DFT results

At the PBEsol + non-self-consistent spin-orbit coupling on rescaled r2SCAN geometries level, a free-standing [110] NW (diameter 0.8 nm) of IrAl (space group Pm-3m) (16 atoms/cell, cell formula Al8Ir8, 300 K, I ∥ wire axis) (remark: not checked against measurements) shows a ballistic conductance at E − EF = -0.2 eV of 4.21 G₀, a ballistic conductance at E − EF = -0.1 eV of 3.98 G₀, a ballistic conductance at E − EF = +0.1 eV of 3.68 G₀ and a ballistic conductance at E − EF = +0.2 eV of 4.98 G₀.

At the RPBE + transition-state theory with r2SCAN vibrations level, V_Ni in NiSi (nickel monosilicide) (space group Pnma) (remark: the same calculation in r2SCAN missed its lab check on diffusion in compounds; a lower path may exist) shows a lg D of the migrating defect in the [001] direction (c axis), D in cm² s⁻¹, 300 °C of -19.8.

At the r2SCAN ΔSCF on r2SCAN+rVV10 geometries level, an O atom (in Cl3GeH2HfO3; bonded to Ge and Hf) of the adsorbed product of the step Ge-O-H* + HfCl4 → Ge-O-HfCl3* + HCl (earlier: GeCl4 binds at O-H and loses Cl as HCl, then H2O replaces the grafted group's Cl with OH, releasing HCl (three times)) on α-cristobalite SiO2 (101) with silanol number αOH = 4.9 nm⁻² (single silanols) (surface coverage 0.61 nm⁻²) (remark: not checked against measurements; the product may have lower forms) shows an O 1s XPS peak shift in binding energy, referenced to O with 2 bonded H neighbours in H2O vapour of -2.93 eV, an initial-state contribution to the oxygen 1s chemical shift from oxygen with 2 bonded hydrogen neighbours in H2O vapour of 0.44 eV and a final-state contribution to the O 1s core-level shift relative to O bonded to 2 H in gas-phase H2O of -3.37 eV.

According to r²SCAN, an O atom (bonded to 1 In, 1 Ga and 1 Zn; 3.71 Å from the defect) at an O vacancy holding one H (charge -1; as H on metal; the missing O was bonded to 2 In, 1 Ga and 1 Zn; nearest metals In at 1.9 Å, Ga at 1.9 Å, Zn at 2.0 Å, In at 2.7 Å and Ga at 3.6 Å) in a-InGaZnO4 (cooling rate 270 K/ps) (remark: such values missed their lab check; a learned potential made the glass; it may ionize in a larger cell; metals trap two of the electrons, and in HSE06 such forms are almost never as stable as charge +1) has a ¹⁷O C_Q of 5.56 MHz and a ηQ of 0.50.

According to ωB97M-V//ωB97X-D3(BJ), gaseous CH2NMe2 (name: dimethylaminomethyl radical) has a C 2p character of the vertically ionized orbital of 63 %, a N 2p character of the vertically ionized orbital of 27 %, a H 1s character of the vertically ionized orbital of 6 % and an RMS radius of the orbital vacated by vertical ionization of 1.6 Å.

According to PBEsol + Landauer transport, W substituting for Al at the Σ3 (112)[1-10] symmetric tilt grain boundary in CsCl-type NiAl (1.24 solute atoms per nm²) (remark: the same calculation in r2SCAN missed its lab check on pure metals' clean boundaries; may not be converged) has a ΔγGB (specific resistance change from the clean GB) of 0.301 fΩ m², a resistance–area product (RA) of 0.582 fΩ m², a mean electron reflectance of 37.9 % and an areal Landauer conductance of 0.6519 ×10¹⁵ S/m².

According to LC-ωPBE-D3(BJ)/SMD//B3LYP-D4 with no outer waters, the aqueous conversion of [TaO(C6H4O2)(OH)2(H2O)]⁻ (distorted octahedral, singlet, ligand bound by 2 phenolic O) to [Ta(C6H4O2)(OH)4]⁻ (octahedral, singlet, ligand bound by 2 phenolic O) (balanced by liquid water; ligand, in any protonation state: catecholate) (remark: not checked against measurements) has a standard Gibbs energy change at 25 °C of -4.1 kJ/mol.

At the r2SCAN+rVV10 level, the ligand transfer F* + Si(CH3)4 → CH3* + SiF(CH3)3, which hands CH3 to a top In atom (originally bonded to 6 F) on InF3(01-12) (surface unit cell of 1.17 nm²) shows a zero-point correction to the activation barrier from the adsorbed state of -0.02 eV, a ΔZPE of the transition state relative to the separated reactants of -0.01 eV, a zero-point energy contribution to the adsorption energy prior to reaction of 0.01 eV and a zero-point vibrational energy correction to the overall reaction energy, separated reactants to separated products of -0.01 eV.

According to transition-state theory on r2SCAN+rVV10, tetrakis(dimethylamido)hafnium adsorbed on a full inhibitor layer of butylphosphonic acid (bound by BuPO3H2 + OH* → PC4H10O3* + H2O; 3.3 per nm²), less one molecule per cell, on amorphous HfO2 with 6.7 OH per nm² (1.19 nm² cell, gas at 10 Pa) (remark: not checked against measurements; one patch of a glass that a learned potential made; with estimated vibrations) has a log₁₀ of the equilibrium fractional surface coverage of the undissociated molecule at 250 °C, reactions excluded of -5.2.

At the transition-state theory on PBE0-D3(BJ) level, the gas-phase reaction Si5H12 + HF → Si(SiH3)3F + SiH4 (remark: not checked against measurements; the barrier from the reactants' complex may be much higher) shows a common logarithm of the pseudo-unimolecular rate constant in s⁻¹ at 200 °C with the co-reactant at 100 Pa of -14.0, a common logarithm of the pseudo-unimolecular rate constant in s⁻¹ at 300 °C with the co-reactant at 100 Pa of -10.8 and a common logarithm of the pseudo-unimolecular rate constant in s⁻¹ at 400 °C with the co-reactant at 100 Pa of -8.5.

According to harmonic transition-state theory on optB88-vdW//rev-vdW-DF2, the conversion of cyclo[CH2CH2CH2CH2CH2CH]* to cyclo[CH2CH2CH2CH2CHCH]* + H* over Si-terminated t-WSi2(112) (t = tetragonal) (remark: the same calculation in rev-vdW-DF2 missed its lab check on barriers) has a base-10 logarithm of the forward reaction rate constant in s⁻¹ at 200 °C of -4.0, a base-10 logarithm of the forward reaction rate constant in s⁻¹ at 300 °C of -1.0, a base-10 logarithm of the forward reaction rate constant in s⁻¹ at 400 °C of 1.1 and a log10(k_rev/s⁻¹) at 300 °C, per site at unit coverages of 0.9.

According to rev-vdW-DF2, the reaction C6H6* → CHCHCHCHCHCH* on Co(0001) (remark: not checked against measurements) has a reaction energy E_rxn, non-interacting separate adsorbates of 0.56 eV.

At the PBE0-D3(BJ) on r2SCAN+rVV10 geometries level, the reaction Si-N + HF → Si-F + H-N of one molecule with one Si-N bond in amorphous Si2N2O (at one 1.75 Å bond picked as typical, with the attacked Si bonded to 1 O and 3 N, and the leaving N to 3 Si at angles of 87° and 134° to the bond) (remark: a learned potential made the glass; the highest of 3 saddles) shows a calculated supercell bandgap at the Γ point in the transition state of 5.99 eV.

At the r²SCAN level, H_i-V_O in monoclinic zirconium oxide (defect charge -1, O site with CN = 4, host d(O–Zr) = 2.15–2.27 Å) (remark: such values missed their lab check) shows an initial-state O 1s core-level binding-energy shift relative to the perfect crystal (single atom 2.4 Å from the defect center, lower value of the 2 inequivalent sites at that distance) of -0.34 eV, an initial-state O 1s core-level binding energy shift relative to the pristine crystal for an atom 2.4 Å from the defect center (higher value of 2 inequivalent site types at that distance) of -0.15 eV, an O 1s initial-state CLS (binding-energy scale, perfect-crystal reference) of one atom at a distance of 2.7 Å from the defect centre of -0.12 eV, an O 1s initial-state CLS (binding-energy scale, perfect-crystal reference) of one atom at a distance of 2.8 Å from the defect centre of -0.18 eV, an O 1s initial-state CLS (binding-energy scale, perfect-crystal reference) of one atom at a distance of 2.9 Å from the defect centre of -0.13 eV and an O 1s initial-state CLS (binding-energy scale, perfect-crystal reference) of one atom at a distance of 3.0 Å from the defect centre of -0.01 eV.

At the PBEsol on rescaled r2SCAN geometries level, a free-standing (110) slab, 0.75 nm thick, of CoSi2 (cobalt disilicide) (space group Fm-3m) (4 layers of atoms, upper face decorated with ordered chlorine adatoms (5 nm⁻²), J ∥ [001], T = 300 K) (remark: not checked against measurements) shows a ballistic-limit G/W (chemical potential shift Δμ = -0.2 eV) of 4.08 G₀/nm, a ballistic-limit G/W (chemical potential shift Δμ = -0.1 eV) of 4.00 G₀/nm, a ballistic-limit G/W (chemical potential shift Δμ = +0.1 eV) of 3.25 G₀/nm and a ballistic-limit G/W (chemical potential shift Δμ = +0.2 eV) of 3.31 G₀/nm.

At the ωB97X-D3(BJ) level, gaseous SiFI⁻ (doublet, anion of: fluoroiodosilylene) shows a zero point energy (ZPE) of 0.071 eV.

According to transition-state theory on HSE06-D3(BJ)//r2SCAN+rVV10, the reaction H(g) + H* → H2(g) (abstraction by a radical) at a surface N atom on H-covered GaN(000-1) (H on three top atoms in four, 1.05 nm² cell) (remark: r2SCAN+rVV10 missed its lab check on barriers) has a log10 of the number of barrier crossings per second per free site from the gas at 1 Torr, 700 °C of 3.7, a log10 of the number of barrier crossings per second per free site from the gas at 1 Torr, 900 °C of 4.0 and a log10 of the number of barrier crossings per second per free site from the gas at 1 Torr, 1100 °C of 4.3.

At the r2SCAN on r2SCAN+rVV10 geometries level, a C atom (bonded to 3 H and N; one of 3 alike) of intact adsorbed AlH3(NMe3) on Ru(0001) surface with a 1/4 ML p(2×2) oxygen adlayer in hcp hollow sites (surface coverage 0.99 nm⁻²) (remark: at best metastable, as a reacted form is lower; the hole is probably overscreened in this small cell) shows a q_Bader(C) with the core hole (hole charge included) of -0.79 e and a Bader electrons gained by the adsorbate upon core-hole creation (overestimates the charge transfer) of 0.25.

According to r2SCAN+rVV10//rev-vdW-DF2, the reaction Pt(MeCp)(CH3)3* → Pt(MeCp)(CH3)2* + CH3* on Si-terminated PtSi(011) (axes b < a < c) precovered with 3.8 N(CH3)2 per nm² (1.58 nm² cell) (remark: the same calculation in rev-vdW-DF2 missed its lab check on clean surfaces' barriers) has a transition-state energy relative to the adsorbed reactant of 0.49 eV and an ETS relative to the gas-phase reactant of -0.11 eV.

At the r²SCAN level, calcium and vanadium co-doped AlN, hexagonal BN-like polymorph with planarity enforced, 16.7% and 8.33% of cation sites respectively (zero pressure, one Al36Ca8V4N48 SQS) (remark: not checked against measurements) shows a ΔE relative to wurtzite of 239.5 meV per formula unit.

At the LDA on r2SCAN+rVV10 geometries level, an isolated MgO(210) slab of 16 cation planes built from the B1 (Fm-3m) phase (2×1 supercell, 2 H2O adsorbed on each surface per 39 Å² cell) (remark: the same calculation in r2SCAN+rVV10 missed its lab check) shows a surface energy per unit area (mean of both faces, relative to the crystal and free H2O at 0 K) of 0.15 J/m2 and a ΔE per adsorbed H2O with respect to the clean film (negative when adsorption is favored) of -2.184 eV.

According to RPBE//rev-vdW-DF2, the reaction Ir(C2H4)(Cp)* → Ir(Cp)* + C2H4* on Ir(111) (remark: the barrier may be far too high, as the path may not begin at the reactant's lowest pose) has a transition-state energy relative to the adsorbed reactant of 0.76 eV.

At the r²SCAN level, a Ge3≡Ge• dangling bond near the HfO2/Ge(001) interface (0.7 Å into the Ge from interface 2, the lower (001) face of Ge against HfO2, total charge 0, reaction: Ge• + H2 → Ge-H + H) (remark: one path at one site in one model; the released atom ends up bonded, not free; an end point may not be fully relaxed; not checked against measurements) shows an energy of the initial state with respect to the neutral dangling bond plus free H2 of 0.44 eV and a ΔE of reaction, isolated reactants to isolated products of 1.53 eV.

According to r2SCAN on HSE06 geometries, H_i-H_i in HfZrO4 (hafnium zirconate) (space group Pc) (polar orthorhombic phase, Hf and Zr in alternate (001) planes, charge -1, spin 1/2, about C1 symmetry, nucleus: Zr with 7 O at 2.06 to 2.33 Å and 1 H at 2.22 Å, 3.71 Å from the atom with the most spin) (remark: this charge is never the stable one) has a spin density integrated over the atom's Voronoi cell of 0.151 electrons.